Calculated properties

At the r2SCAN+D3(BJ) level, Ge3Si(010) (Imm2) (H-passivated thin film, t = 19.6 Å) shows a VBM depth below vacuum of 4.30 eV.
At the MACE-MPA-0+D3(BJ) (machine-learned potential) level, a Hg substitutional on Ga (Hg_Ga) (site 1 of 5) in Ga5InN6 (P3m1) (sublattice concentration 1/15) shows a substitutional energy of 4.26 eV.
At the PBE level, Ge substituting for Al in CuAu-ordered InAlAs2 (P-4m2) (under +3% of biaxial strain in the (001) plane, 1 in 8) shows a unit-cell parameter a of 4.328 Å, a unit-cell parameter c of 5.803 Å, an average of the 4 shortest interatomic distances from the doping site of 2.609 Å and a volume change per atom of 0.655 %.
At the revPBE level, fluorite-type In2Pt shows a mean density of states in a window of roughly ±0.2 eV centred on EF of 0.395 states/eV per atom and a ⟨vF⟩ of 11.04 10⁵ m/s.